Computed values

We ran PBEsol on HSE06 geometries on Zr(In)-V(In) in cubic In2O3 (charge -1, spin 1/2, on the In site with 6 O at a mean 2.18 Å and the In site with 6 O at a mean 2.19 Å, about C1 symmetry, nucleus: O with 3 In at 2.16 to 2.30 Å, with the most spin) (remark: this charge is never the stable one) and found that its ¹⁷O isotropic hyperfine coupling constant is -20.0 MHz, its A_dip(¹⁷O) (A∥ = A_iso + 2A_dip) is -87.6 MHz, its e²qQ/h for ¹⁷O is -8.06 MHz and its Voronoi spin population of the atom is 0.611 electrons.

When a neutral N atom on C's site in clean diamond(001)-2×1 (surface supercell of 1.01 nm²) is calculated with RPBE//r²SCAN+rVV10 (remark: r2SCAN+rVV10 missed its lab check; a carrier lies partly on the slab's underside; includes a rearrangement of the surface; its electronic state is in doubt; the reference's carrier lies at the surface, so it depends on that one's depth), the layer-9-to-top-layer segregation energy, negative values favour segregation is -3.48 eV, the E(layer 2) − E(layer 9) is -1.17 eV, the third-layer segregation energy between the dimer rows, referenced to the ninth layer, negative if favourable is -0.52 eV, the segregation energy from the ninth to the fourth atomic layer (between the dimer rows), negative if favourable is -0.53 eV, the segregation energy from layer 9 to layer 4 (beneath a dimer row), negative if favorable is -1.01 eV and the E(layer 6) − E(layer 9) is -0.35 eV.

When one hydrogen atom introduced into the amorphous Ta75Si25 structure (without zero-point correction, top of the lowest-barrier long-range migration path in one cell, tantalum neighbors at 1.85, 1.89 and 1.91 Å) is calculated with RPBE on rescaled r²SCAN geometries (remark: the same calculation in r2SCAN missed its lab check on diffusion barriers; for H in metallic glasses such barriers are mostly above the measured ones; a learned potential made the glass), the per-atom permeation barrier relative to gaseous H2 is 0.24 eV and the diffusion barrier is 0.51 eV.

When Cl on O's site in amorphous In-Zn oxide (In:Zn = 2:1) (at an O site originally bonded to Zn at 1.87 Å, In at 2.04 Å, Zn at 2.05 Å, Fermi level at the conduction band minimum, against ½Cl2 and ½O2) is calculated with HISS (remark: a learned potential made the glass; not checked against measurements; one site in one model; includes a lasting rearrangement of the glass), the formation energy in charge state +1 is 0.55 eV.